Calculated properties

| formula | space group | theory | result |
|---|---|---|---|
| AgZn5 | P-62m | GGA-PBEsol | lowest optical phonon at the zone centre (negative if imaginary) 101.2 cm⁻¹ |
| tetragonal Ga<sub>2</sub>CuTa | P4/mmm | GGA-PBEsol | lowest optical phonon at the zone centre (negative if imaginary) 115.1 cm⁻¹ |
| hexagonal Ga<sub>3</sub>Pd<sub>2</sub>Gd | P6/mmm | HSE06 | lowest optical phonon at the zone centre (negative if imaginary) 50.51 cm⁻¹ |
| RuPd3Ni2Si3 | Amm2 | PET-OMat-S (machine-learned potential) | lowest optical phonon at the zone centre (negative if imaginary) 89.30 cm⁻¹ |
| tetragonal Sc<sub>2</sub>Ca<sub>3</sub>O<sub>6</sub> | I4/mmm | GGA-PBEsol | lowest optical phonon at the zone centre (negative if imaginary) -106.1 cm⁻¹; mean electronic relative permittivity 4.154; long-wavelength refractive index (mean over directions) 2.038; birefringence (extraordinary less ordinary index) -0.010 |
| Ni2FeCo | I-4m2 | LDA | lowest optical phonon at the zone centre (negative if imaginary) 221.0 cm⁻¹ |
| monoclinic Sc<sub>4</sub>N<sub>2</sub>Se<sub>3</sub> | C2/m | SevenNet-0 (machine-learned potential) | lowest optical phonon at the zone centre (negative if imaginary) 81.19 cm⁻¹ |
| monoclinic Au<sub>3</sub>Ag<sub>2</sub>MgLi | C2 | GGA-PBEsol | lowest optical phonon at the zone centre (negative if imaginary) 45.29 cm⁻¹ |